DFT results

When substitutional Mo on the Ti site (Mo_Ti) in cubic Rh3Ti [Pm-3m] (on 1 of 8 sublattice sites) is calculated with HSE, the substitution energy is 1.46 eV.

When neutral Sb on the Sc site (Sb_Sc) (site 1 of 2) in a sheet of Bi2Sc2Sb2Te9 (30-atom host supercell, chemical potentials taken from the elemental phases) is calculated with PET-MAD-S 1.6 (machine-learned potential), the formation energy is 3.30 eV.

When the (110) surface of tetragonal Pd3V2 [I4/mmm] (7.6 Å thin film) is calculated with r²SCAN+D3(BJ)-ATM (remark: doubtful: the run may have ended in a false, metastable or unconverged electronic or spin state), the work function is 4.40 eV.

When the (010) surface of PbSnSSe [Cm] (8.5 Å film) is calculated with r²SCAN, the ionization energy is 5.30 eV.